DFT results

Calculations on a VWGe4(110) slab [C2/m] (12.2 Å thick) with DFT (PBEsol) yield a surface energy γ of 1.85 J/m^2.

With EAM (force field), we obtain for a PtAg2(100) slab [P2/m] (20.8 Å thick) a surface energy γ of 1.08 J/m^2.

With SCAN, we obtain for the (110) surface plane of sodium metagallate (NaGaO2) [I-42d] (5.5 Å thick) (remark: doubtful: it includes the strain energy of another functional's geometry) a surface energy γ of 1.25 J/m^2.

With EAM (force field), we obtain for the (110) surface of CoNi2Cu [P4/mmm] (7.0 Å film) a surface energy γ of 1.82 J/m^2.

With PET-MAD-S 1.6 (machine-learned potential), we obtain for a BaGa(11-20) slab [P63/mmc] (11.2 Å thick) a surface energy γ of 0.60 J/m^2.

With HSE06 hybrid DFT, we obtain for a ScRhCoIn(110) slab [F-43m] (6.6 Å thick) (remark: doubtful: it includes the strain energy of another functional's geometry) a surface energy γ of 1.80 J/m^2.

With MACE-MPA-0 (machine-learned potential), we obtain for a Ti2NiZn5(100) slab [I4/mmm] (5.7 Å thick) a surface energy γ of 1.38 J/m^2.

With MEAM (force field), we obtain for the (10-11) surface plane of triiron aluminide (Fe3Al) [P63/mmc] (9.0 Å thick) a surface energy γ of 2.19 J/m^2.

With r²SCAN+D3(BJ), we obtain for an Y2ScIn2(100) slab [P4/mbm] (11.7 Å thick) a surface energy γ of 1.59 J/m^2.

Calculations on the (110) surface of Pb3SnSe4 [P4/mmm] (6.1 Å film) with r2SCAN meta-GGA yield a surface energy γ of 0.12 J/m^2.

With r2SCAN meta-GGA, we obtain for the (100) surface of MnCo5Ga2 [I4/mmm] (8.0 Å film) a surface energy γ of 1.89 J/m^2.

Calculations on the (11-20) surface of IrO3 [R-3c] (9.6 Å film) with MACE-MPA-0 (machine-learned potential) yield a surface energy γ of 0.38 J/m^2.

With GAM, we obtain for the (010) surface plane of molybdenum diarsenide (MoAs2) [C2/m] (4.9 Å thick) (remark: doubtful: it includes the strain energy of another functional's geometry) a surface energy γ of 1.16 J/m^2.

With optB88-vdW, we obtain for a PdNi2B(001) slab [Cmcm] (13.3 Å thick) (remark: doubtful: it includes the strain energy of another functional's geometry) a surface energy γ of 2.28 J/m^2.

Calculations on a TiRhPtZn(100) slab [I-4m2] (8.0 Å thick) with vdW-DF2 (remark: doubtful: it includes the strain energy of another functional's geometry) yield a surface energy γ of 1.46 J/m^2.

With r2SCAN meta-GGA, we obtain for the (110) surface of CaMgLa2 [P4/mmm] (8.5 Å film) a surface energy γ of 0.71 J/m^2.

With HSE06 hybrid DFT, we obtain for the (100) surface of SrZn3 [C2/m] (6.1 Å film) (remark: doubtful: it includes the strain energy of another functional's geometry) a surface energy γ of 0.57 J/m^2.

With r2SCAN meta-GGA, we obtain for a Cs2SiH6(110) slab [Fm-3m] (5.9 Å thick) a surface energy γ of 0.20 J/m^2.

Calculations on the (11-20) surface of Hf3Ti2In3 [P63/mcm] (8.2 Å film) with r2SCAN meta-GGA yield a surface energy γ of 1.82 J/m^2.

Calculations on a ReGaSi(110) slab [P4/nmm] (11.2 Å thick) with DFT (PBEsol) yield a surface energy γ of 2.23 J/m^2.

Calculations on a NiCu(10-11) slab [R-3m] (4.3 Å thick) with r2SCAN meta-GGA yield a surface energy γ of 2.02 J/m^2.

With DFT-LDA, we obtain for an Y2CuGa(110) slab [P4/mmm] (7.3 Å thick) (remark: doubtful: it includes the strain energy of another functional's geometry) a surface energy γ of 1.23 J/m^2.

With MACE-MPA-0 (machine-learned potential), we obtain for the (110) surface of VTc [Pm-3m] (6.3 Å film) a surface energy γ of 2.80 J/m^2.

Calculations on a TiCoNiZn(110) slab [F-43m] (6.1 Å thick) with r²SCAN+rVV10 yield a surface energy γ of 2.41 J/m^2.

Calculations on a Cs2CdAsH(100) slab [P21/m] (21.7 Å thick) with PET-OMat-S+D3(BJ) (machine-learned potential) yield a surface energy γ of 0.16 J/m^2.

Calculations on a BaAs2P(001) slab [C2/m] (4.5 Å thick) with r²SCAN+SOC (remark: doubtful: it includes the strain energy of another functional's geometry) yield a surface energy γ of 0.44 J/m^2.

Calculations on an Y4SiGeS2(100) slab [I-4m2] (14.1 Å thick) with HSE06 hybrid DFT (remark: doubtful: it includes the strain energy of another functional's geometry) yield a surface energy γ of 0.76 J/m^2.

With r2SCAN meta-GGA, we obtain for the (10-10) surface of MgScGa [P-62m] (18.1 Å film) a surface energy γ of 1.47 J/m^2.

Calculations on a Zr2Ta2WC5(100) slab [C2/m] (18.4 Å thick) with vdW-DF3-opt2 (remark: doubtful: it includes the strain energy of another functional's geometry) yield a surface energy γ of 3.52 J/m^2.

Calculations on a Ti3TaMo8(001) slab [Immm] (14.3 Å thick) with SG4 yield a surface energy γ of 4.02 J/m^2.

Calculations on a brookite titanium(IV) oxide(010) slab (4.6 Å thick) with Buckingham (force field) yield a surface energy γ of 2.11 J/m^2. In the lab, TiO2 (brookite, Pbca) shows a mean surface energy of 1 J/m² (calorimetry).

With HISS+SOC, we obtain for the (100) surface of BaAl2S4 [P4/nbm] (15.3 Å film) (remark: doubtful: it includes the strain energy of another functional's geometry) a surface energy γ of 0.25 J/m^2.